DFT results

According to PBEsol, monoclinic KRbO₂ (No. 15) (uniaxially strained by +1.5% along [001]) has a lowest zone-centre optic mode frequency (negative when imaginary) of 65.51 cm-1.
According to r2SCAN+rVV10, monoclinic BiBr₃ (No. 12) has a lowest zone-centre optic mode frequency (negative when imaginary) of 35.63 cm-1.
According to PBEsol, tetragonal SnLaAl (No. 139) has a lowest zone-centre optic mode frequency (negative when imaginary) of 69.24 cm-1, a phonon-induced electrical resistivity parallel to the basal plane at 300 K of 40.81 μΩ·cm, a c-axis electron-phonon resistivity at 300 K of 66.47 μΩ·cm, a total EPC strength λ of 0.497 and an electronic mean free path at T = 300 K of 4.975 nm.
At the HISS level, orthorhombic Ge₂Pb₅C (No. 25) (remark: doubtful: it relaxed to a cell whose proportions differ from the given one's by over 8%) shows a lowest zone-centre optic mode frequency (negative when imaginary) of 13.66 cm-1.
According to HSEsol, monoclinic SbTe₅ (No. 10) has a lowest zone-centre optic mode frequency (negative when imaginary) of -57.58 cm-1.
According to HSE06, triclinic In₂ZnS₂Se₂ (No. 1) (external pressure of 2 GPa) has a lowest zone-centre optic mode frequency (negative when imaginary) of 74.70 cm-1.
According to PET-OMAD-S (machine-learned potential), rhombohedral Ge₂Sn₃ (No. 160) has a lowest zone-centre optic mode frequency (negative when imaginary) of 26.79 cm-1.
According to PBEsol, rhombohedral Pd₂In₂AuSb (No. 166) has a lowest zone-centre optic mode frequency (negative when imaginary) of 40.47 cm-1, a phonon-induced electrical resistivity parallel to the basal plane at 300 K of 25.30 μΩ·cm, a c-axis electron-phonon resistivity at 300 K of 66.00 μΩ·cm, a total EPC strength λ of 1.282 and an electronic mean free path at T = 300 K of 4.278 nm.
According to PBEsol, cubic RuLuNaH₆ (No. 216) has a lowest zone-centre optic mode frequency (negative when imaginary) of 142.9 cm-1, a mean electronic dielectric constant ε∞ of 5.623, a n∞ (orientational average) of 2.371 and a birefringence (ne − no) of 0.000.
At the PBEsol level, cubic TiCo₂Nb (No. 225) shows a lowest zone-centre optic mode frequency (negative when imaginary) of 172.7 cm-1.
At the LDA level, BiSbSSe2 (P3m1) shows a lowest zone-centre optic mode frequency (negative when imaginary) of 50.32 cm-1.
At the HSE06 level, Sr3PdAs4 (Immm) shows a lowest zone-centre optic mode frequency (negative when imaginary) of 39.21 cm-1.
At the HSE06 level, orthorhombic W₃NbSi₈ (No. 47) shows a lowest zone-centre optic mode frequency (negative when imaginary) of 143.0 cm-1.
According to rVV10, monoclinic B₂BrI₅ (No. 6) (external pressure of 6 GPa) has a lowest zone-centre optic mode frequency (negative when imaginary) of 50.41 cm-1.
According to HSE06, NiSi2 (Pnnm) (on the lattice of PtSi2) has a lowest zone-centre optic mode frequency (negative when imaginary) of 86.37 cm-1.
At the r2SCAN level, NbRu3Co2 (P-6m2) shows a lowest zone-centre optic mode frequency (negative when imaginary) of 55.51 cm-1.
At the r2SCAN level, cubic In₄SbBi₃ (No. 215) shows a lowest zone-centre optic mode frequency (negative when imaginary) of 25.69 cm-1.
According to r2SCAN, Ca2ZnNi2 (Immm) has a lowest zone-centre optic mode frequency (negative when imaginary) of 104.4 cm-1.
According to r2SCAN, Zn3TeS2 (I212121) (+1% biaxial strain in the (001) plane) has a lowest zone-centre optic mode frequency (negative when imaginary) of 53.15 cm-1, a mean electronic dielectric constant ε∞ of 8.387 and a n∞ (orientational average) of 2.896.
According to r2SCAN, rhombohedral PbSrF₆ (No. 148) ([11̄00]–[112̄0] shear strain: +6.75%) has a lowest zone-centre optic mode frequency (negative when imaginary) of 26.21 cm-1, a mean electronic dielectric constant ε∞ of 1.961 and a n∞ (orientational average) of 1.400.
According to MACE-MPA-0+D3(BJ) (machine-learned potential), monoclinic AlGa₃NAs₃ (No. 6) (+0.5% equibiaxial strain in (001)) has a lowest zone-centre optic mode frequency (negative when imaginary) of 65.52 cm-1.
According to PBEsol, tetragonal CuCdTeF (No. 129) has a lowest zone-centre optic mode frequency (negative when imaginary) of 40.45 cm-1.
According to r2SCAN, tetragonal SnCdAgNaS₄ (No. 82) (lattice fixed to that of NaAgZnSnS₄) has a lowest zone-centre optic mode frequency (negative when imaginary) of 26.81 cm-1, a mean electronic dielectric constant ε∞ of 5.330 and a n∞ (orientational average) of 2.309.
At the PBEsol level, In4PAsSb2 (R3m) (at 1.5 GPa) shows a lowest zone-centre optic mode frequency (negative when imaginary) of 25.70 cm-1.